Computed values

Compound & Symmetry & Case & Theory & Result \\
\hline
intermetallic ScNi2Zn & P4/mmm & - & LDA & mean density of states in a window of roughly ±0.2 eV centred on EF 0.470 states/eV per atom; avg. Fermi velocity vF 4.304 10⁵ m/s; GH 50.54 GPa; Hill-averaged Young's modulus 137.5 GPa; elastic stiffness c11 189.9 GPa; elastic stiffness c12 165.6 GPa \\
WC-type ZrSe & P-6m2 & - & HSE06 & heat of formation -1.6 eV atom⁻¹ \\
intermetallic Nb2Ru & P-3m1 & - & PET-OMat-S (machine-learned potential) & K0 211 GPa \\
Ca2Ni2O5 & P4/mmm & +1.2% biaxial strain in the (110) plane & HSEsol & volume per atom 11 Å^3/atom \\